Computed values

At the DFT-LDA level, CsKH2F4 in I422, tetragonal (remark: doubtful: it includes the strain energy of another functional's geometry) shows an alloy formation enthalpy from the I4/mcm parent compounds KHF2 and CsHF2 of 32.63 meV/atom.